First-principles data

According to HSE06 on r²SCAN geometries, a Zn atom (bonded to 4 O; 3.30 Å from the defect) at an O vacancy (charge +2; the missing O was bonded to 2 Ga and 2 Zn; nearest metals Ga at 2.0 Å, Zn at 2.4 Å, Ga at 2.8 Å, Zn at 2.9 Å and Zn at 3.3 Å) in amorphous In-Ga-Zn oxide (In:Ga:Zn = 1:4:1) (remark: such values missed their lab check; a learned potential made the glass) has a quadrupole coupling C_Q of ⁶⁷Zn of 17.1 MHz.

At the PBE0-D3(BJ)/SMD//B3LYP-D4 level, the aqueous reaction Si(OH)₂F-NHSiH₃ + H₃PO₄ + H₃O⁺ (Si–N cleavage, silicon nitride cluster model) (3 additional explicit water molecules, 1 M preassociated etchant, associative pathway) (remark: this method missed its lab check; ωB97M-V's Si-N barriers are far below those from measured etch rates) shows a Gibbs energy barrier at 25 °C (largest rise from the reactants or any minimum reached first) of 28.2 kJ/mol and a log10 of the Eyring rate per bond in s⁻¹ (25 °C, 1 mol/L of preassociated etchant) of 7.9.

According to transition-state theory on HSE06-D3(BJ)//r²SCAN+rVV10, the reaction C2H5* → H* + C2H4(g) (β-hydride elimination; the group's β H atom goes to a surface Sb atom that is three or more bonds from its site) at two bonded surface atoms (Ga-C2H5 and bare Sb) on otherwise bare GaSb(110) (1.58 nm² simulation cell) (remark: not checked against measurements; its electronic state is in doubt; the products lie above the transition state) has a log10 of the rate constant of crossing the barrier in s⁻¹ (400 °C) of 0.6, a log10 of the rate constant of crossing the barrier in s⁻¹ (550 °C) of 2.8 and a log10 of the rate constant of crossing the barrier in s⁻¹ (700 °C) of 4.3.

According to DFT (PBEsol), the band of the rock of SH2 bonded to Zn (the lower in wavenumber of 2 such; 2 modes per cell) at the reacting site after the step S-H* + MoO2Cl2 → S-MoO2Cl* + HCl on H₂S-covered zinc-blende ZnS(110) (one molecule per topmost Zn, degree of dissociation into SH and H equal to 1/3) (slab model with a cell area of 1.2 nm²) (remark: the product may have lower forms) has a harmonic wavenumber (intensity-weighted mean) of 631 cm-1.

According to binary-encounter-Bethe (BEB) theory on Hartree-Fock orbitals with an ωB97M-V threshold, gaseous OsO2 (name: osmium dioxide) (remark: not checked against measurements) has a total electron-impact ionization cross section at 12 eV of 0.153 Å² and a total electron-impact ionization cross section at 15 eV of 0.667 Å².

According to rev-vdW-DF2, the reaction AlH3(N(CH3)3)* → AlH2(N(CH3)3)* + H* on Mo(110) precovered with 2.3 (Cp) per nm² (periodic surface cell of 1.75 square nanometres) (remark: this method missed its lab check on clean surfaces' barriers) has an energy of the transition state relative to the gas-phase reactant of -3.15 eV.

According to r²SCAN+rVV10//rev-vdW-DF2, the reaction Al(hfac)I2* → Al(hfac)I* + I* on Al/Cu-terminated η2-CuAl(001) (axes b < c < a) (hfac: hexafluoroacetylacetonate) (remark: this method puts whole depositions too far uphill) has a reaction energy (each species adsorbed separately) of -0.81 eV.

At the transition-state theory on r²SCAN+rVV10 level, a single Co adatom on Au(111) under 3% of biaxial tension (remark: not checked against measurements; only a scale, as the barrier is under 3 kT) shows a rate per path of hopping in the easiest direction (250 °C) of 3e+11 s⁻¹ and a rate per path of hopping in the easiest direction (400 °C) of 5.1e+11 s⁻¹.

According to HSE06 on r²SCAN geometries, a Ga atom (bonded to 6 O; 2.41 Å from the defect) at interstitial H (charge -1; as a hydroxyl; nearest metals Ga at 2.4 Å, In at 2.6 Å, In at 2.7 Å, In at 2.8 Å and In at 2.9 Å) in a-InGaO (In:Ga = 3:1) (remark: such values missed their lab check; a learned potential made the glass; metals trap two of the electrons, and in HSE06 such forms are almost never as stable as charge +1; includes a lasting rearrangement of the glass) has a quadrupole coupling C_Q of ⁷¹Ga of 20.3 MHz.

According to rev-vdW-DF2//r²SCAN+rVV10, the reaction O(surface) + 2 HF(g) → 2 F(surface) + H2O(g) on initially pristine α-Al₂O₃(11̄02) after substitution of 2 F for each of 1.6 O atoms per nm² (in-plane supercell area: 1.22 nm2) (remark: not checked against measurements; a rebuilt layer, which a real surface needn't reach) has a mean reaction energy (from zero up to this coverage) of -2.00 eV and a mean reaction energy (from 0.8 per nm² up to this coverage) of -2.02 eV.

At the r²SCAN+rVV10//rev-vdW-DF2 level, the reaction AlH3(N(CH3)3)* → AlH3* + N(CH3)3* on Al-terminated RuAl(100) precovered with 13.0 F per nm² (periodic surface cell of 1.07 square nanometres) (remark: the same calculation in rev-vdW-DF2 missed its lab check on clean surfaces' barriers; the layer rearranges into a higher form than its reference, and a lower one may exist; an adsorbed state may be short-lived; the surface itself rearranges; only an estimate, as no saddle converged) shows an activation barrier from the adsorbed reactant of 1.43 eV.

At the DD-RSH-CAM level, Co on Sc's site in cubic Sc2O3 (Ia-3) (on the 8a site with 6 O neighbours at a mean 2.12 Å) (remark: less sure for a partly filled d or f shell; the host's gap may be too wide; this method missed its lab check) shows a transition level above valence band (+1/0) of 1.37 eV, a transition level below conduction band (+1/0) of 5.91 eV, a transition level above valence band (0/-1) of 2.97 eV and a transition level below conduction band (0/-1) of 4.30 eV.

According to LAK on r²SCAN geometries, an O atom (bonded to 3 In and 1 Zn; 2.45 Å from the defect) at an O vacancy with one H 2.1 Å away (charge -1; as H on metal; the missing O was bonded to 3 In and 1 Zn; the metals nearest to the vacant site are Zn at 1.7 Å, In at 1.7 Å, In at 2.1 Å, In at 2.6 Å and Zn at 3.6 Å) in amorphous In-Ga-Zn oxide (In:Ga:Zn = 2:1:2) (remark: such values missed their lab check; a learned potential made the glass; it may ionize in a larger cell; metals trap two of the electrons, and in HSE06 such forms are almost never as stable as charge +1) has a quadrupole coupling C_Q of ¹⁷O of -2.08 MHz.

At the PBE0-D3(BJ)//ωB97X-D3(BJ) level, the reaction of MoCl₄F with HF to form MoCl₃F₂ and HCl in the gas phase (remark: the same calculation in ωB97M-V missed its lab check on activation energies) shows an activation enthalpy at 298 K (from separated reactants, doublet path) of 11.6 kJ/mol.

According to r2SCAN meta-GGA, interstitial chromium diffusion in nickel monosilicide (NiSi) (Pnma) (lattice constants ordered as b < a < c) has a Bader charge of Cr (at the transition state) of 0.60 e, a magnetic moment of Cr (at the transition state) of 2.64 μB, a relaxation volume (at the transition state) of 22.2 Å³, a shortest Cr-Ni distance (at the transition state) of 2.24 Å and a shortest Cr-Si distance (at the transition state) of 2.32 Å.

According to DFT (PBEsol), the band of the symmetric C-H stretch of CH3 bonded to Si (3 modes per cell) at the reacting site after the step SiMe3(NMe2) → SiMe3* + NMe2* on Ru(0001), with a quarter layer of O in hcp hollows (2×2) (1.0 nm² cell) (remark: such values missed their lab check in r2SCAN+rVV10; the product may have lower forms) has a harmonic wavenumber (intensity-weighted mean) of 2944 cm-1.

According to LC-ωPBE-D3(BJ)/SMD//B3LYP-D4, the aqueous cleavage of the Si-Si bond of Si(OH)-Si at a corner of a ten-atom cage cut from silicon and capped with H, as on a (111) face (a cluster model of silicon) by F⁻ with NH4⁺ (3 additional explicit water molecules, 1 M preassociated etchant, associative pathway) (remark: this method missed its lab check) has a Gibbs energy of the reactant complex relative to the separated reactants (25 °C) of 16.8 kJ/mol, a Gibbs energy of the first transition state relative to the separated reactants (Si-F forms, 25 °C) of 60.8 kJ/mol, a Gibbs energy of the first intermediate relative to the separated reactants (adduct, 25 °C) of 48.7 kJ/mol, a Gibbs energy of the second intermediate relative to the separated reactants (with the bond broken and a new group on the center, 25 °C) of 64.5 kJ/mol, a Gibbs energy of the third transition state relative to the separated reactants (H transfer, 25 °C) of 89.1 kJ/mol and a Gibbs energy of the product complex relative to the separated reactants (25 °C) of -31.2 kJ/mol.

At the DFT (PBEsol) level, sphalerite-structure AlN:(Ca,Sn) with 16.7 at.% Ca and 16.7 at.% Sn relative to all cations (stress-free, Al₃₂Ca₈Sn₈N₄₈ SQS supercell, one configuration) (remark: not checked against measurements) shows an energy relative to the wurtzite phase of 34.2 meV per formula unit.

At the r²SCAN on r²SCAN+rVV10 geometries level, an M-phase (P21/c) Hf₀.₅Zr₀.₅O₂ (001) film with 6 layers of metal ions and vacuum on both sides (Hf and Zr in alternate planes, 2×1 cell, bare, doped with 1 La for Hf and 1 F for O per 53 Å² cell, dopants in the second cation layer at the face with the lower vacuum level before doping) (remark: the same calculation in r2SCAN+rVV10 missed its lab check) shows a segregation energy from the film's middle (negative if favorable) of -0.292 eV per La.

At the LAK on r²SCAN geometries level, an In atom (bonded to 6 O; 3.76 Å from the defect) at an O vacancy (charge 0; the missing O was bonded to 1 In and 3 Zn; nearest metals In at 1.8 Å, Zn at 1.9 Å, Zn at 2.1 Å, Zn at 2.7 Å and Zn at 3.7 Å) in amorphous oxide with a metal composition of In:Ga:Zn = 5:1:6 (remark: such values missed their lab check, which had only other elements; a learned potential made the glass) shows a quadrupole coupling C_Q of ¹¹⁵In of 192 MHz.

At the HISS level, Au on Si's site next to B on Si's site in diamond cubic Si (Fd-3m) (net spin 2 μB at charge 0 and 3 μB at charge -1) (remark: the spin is unsure; the pair isn't bound at some charges; the carrier changes its orbital on the way; such barriers missed their lab check, and real ones can be far lower) shows a classical capture barrier from the configuration-coordinate curves (electron capture at charge 0) of 1.01 eV, a Marcus capture barrier (electron capture at charge 0) of 0.97 eV and a Marcus capture barrier (hole capture at charge -1) of 0.68 eV.

According to DD-PBE0 on HSE06 geometries, an iron dopant on a germanium site (Fe_Ge) in rutile germania (charge 0, spin 1, about D2h symmetry, nucleus: O with 3 Ge at 1.87 to 1.91 Å, 3.45 Å from the atom with the most spin, mean of 4 alike) has an isotropic ¹⁷O hyperfine coupling a of -1.04 MHz, an axial ¹⁷O hyperfine coupling b (A∥ = a + 2b) of -0.38 MHz, a quadrupole coupling eQVzz/h of ¹⁷O of 7.95 MHz and a net spin on the atom (in its Voronoi cell) of 0.001 electrons.

According to r2SCAN meta-GGA, monolayer TaOI₂ in the NbOI₂ structure (zero-polarization structure, full cell relaxation) (remark: not checked against measurements; it has no polar well) has an energy relative to the polar form of 0.0 meV per 8-atom cell.

At the r2SCAN meta-GGA level, an O atom (bonded to 1 In and 2 Zn; 3.21 Å from the defect) at an O vacancy holding one H (charge +1; as H on metal; the missing O was bonded to 1 In and 3 Zn; nearest metals Zn at 2.0 Å, Zn at 2.1 Å, In at 2.4 Å, Zn at 2.8 Å and Zn at 3.4 Å) in a-InZnO (In:Zn = 1:3) (remark: such values missed their lab check; a learned potential made the glass) shows a quadrupole coupling C_Q of ¹⁷O of 4.37 MHz and a field-gradient asymmetry η of 0.09.

According to optB88-vdW//rev-vdW-DF2, HCOO* on Ir(100) (remark: the same calculation in rev-vdW-DF2 missed its lab check) has a formation energy (against H2O(g), CH4(g) and H2(g)) of 0.84 eV.

At the DFT-LDA level, Pca2₁ ZrO₂ with Sc on 6.25% and W on 3.12% of the cation sites (zero stress, single Zr₂₉Sc₂WO₆₄ SQS, homogeneous polarization switching via the tetragonal phase) (remark: not checked against measurements) shows a switching barrier of 36.4 meV per formula unit, an energy of the reversed state relative to the start, with the dopants left in place of -1.2 meV per formula unit and a spontaneous polarization (half the charge switched along c) of 56.3 μC/cm².

At the PBEsol on r²SCAN geometries level, the recoil ejection of AlBr from the surface of clean Al(111) surface after addition of 1.2 Br/nm² (outward momentum normal to the surface imparted to the entire AlBr moiety, attached via 6 Al–Al bonds with its Al lying 2.37 Å beneath the topmost atom, 0.83 nm² simulation cell, 0 K) (remark: the same calculation in r2SCAN missed its lab check on differences between elements' cohesive energies) shows a frozen-atom removal energy (to take neutral AlBr far away with every atom frozen) of 2.64 eV.

At the r2SCAN meta-GGA level, beryllium replacing silicon at the carbon-core 90° Shockley partial basal dislocation in silicon carbide (SiC) (P6₃mc) (4H polytype, Burgers vector 1/3⟨1-100⟩, line along ⟨11-20⟩, glide plane (0001), core structure: glide set, with the double-period reconstruction, one defect per 12.3 Å of line) (remark: this method missed its lab check in Si) shows a binding energy to the dislocation (positive if they attract, Fermi level 0.48 eV above the valence band) of 1.33 eV and a binding energy to the dislocation (positive if they attract, Fermi level 2.4 eV above the valence band) of 0.17 eV.

According to r2SCAN meta-GGA, a Zn atom (bonded to 4 O; 2.45 Å from the defect) at interstitial H (charge +1; as a hydroxyl; nearest metals Zn at 2.3 Å, Zn at 2.5 Å, In at 2.6 Å, In at 2.8 Å and In at 2.8 Å) in amorphous oxide with a metal composition of In:Ga:Zn = 3:1:1 (remark: not checked against measurements; a learned potential made the glass; includes a lasting rearrangement of the glass; without the cell's charged background, about 0.2 eV higher per unit of positive charge; with the core hole its sign may differ) has an initial-state Zn 1s binding-energy shift (relative to its element's mean in the defect-free film) of 0.07 eV and an initial-state Zn 1s binding-energy shift (relative to the same atom without the defect) of -0.17 eV.

At the r2SCAN meta-GGA level, interstitial helium diffusion in C-type yttria (path: the lowest for long-range travel, charge 0) (remark: not checked against measurements) shows a lowest principal value of the saddle's elastic dipole less the ground state's orientation average (positive if it expands the crystal) of -0.1 eV, a middle principal value of the saddle's elastic dipole less the ground state's orientation average (positive if it expands the crystal) of 1.9 eV and a highest principal value of the saddle's elastic dipole less the ground state's orientation average (positive if it expands the crystal) of 4.2 eV.

At the harmonic transition-state theory on optB88-vdW//rev-vdW-DF2 level, the reaction Rh(C2H4)2(Cp)* → Rh(C2H4)2* + (Cp)* on Rh(111) precovered with 3.8 NH per nm² (periodic surface cell of 1.57 square nanometres) (remark: the same calculation in rev-vdW-DF2 missed its lab check on clean surfaces' barriers; any barrier to entering the layer is left out; only an estimate, as no saddle converged; may be too fast, as any rise to the separated fragments isn't counted) shows a log10 of the reaction probability per collision from the gas (300 °C, if the layer doesn't block it) of -4.3.

According to DD-PBE0 on HSE06 geometries, Sb on Sn's site next to Zn on Sn's site in rutile SnO2 (P42/mnm) (charge +1, spin 1, about C1 symmetry, nucleus: Sn with 6 O at 2.00 to 2.14 Å, 2.14 Å from the atom with the most spin) has a net spin on the atom (in its Voronoi cell) of -0.006 electrons.